Simulation summary

At the HSE level, Cl_O in the Mo(110)/m-HfO<sub>2</sub>(010)/Mo(110) stack (in m-HfO<sub>2</sub>, 9.9 Å from the outermost atomic plane of the electrode at interface 1, coordinated by 3 Hf, 9.4×10¹³ cm⁻²) (remark: one site in one model; not checked against measurements) shows a formation energy at the electrode's Fermi level (against Cl2 molecules and O2 molecules) of 5.21 eV.
According to LAK, the La_Ti substitution in the TiN(001)/amorphous HfO<sub>2</sub>/TiN(001) sandwich containing 5.2 extra O per nm² (1.2 Å from the outermost atomic plane of the electrode at interface 1, coordinated by 5 N and 1 O, 8.6×10¹³ cm⁻²) (remark: one site in one model; includes a wider rearrangement of the stack; not checked against measurements) has a formation energy at the electrode's Fermi level (against double hcp La and hcp Ti) of -0.06 eV.
According to HSE, substitutional Cl on the O site in an a-HfO<sub>2</sub>/a-SiO<sub>2</sub> stack between TiN(001) electrodes with an excess of 1.7 O per nm² (11.3 Å from the electrode's outer plane at interface 1 (with the amorphous HfO2) and 0.9 Å from the boundary between the oxides, in the amorphous HfO2, at a site bonded to 3 Hf, 8.6×10¹³ per cm²) (remark: one site in one model; includes a wider rearrangement of the stack; a lone defect's would differ; not checked against measurements) has a formation energy at the electrode's Fermi level (against Cl2 molecules and O2 molecules) of 2.61 eV.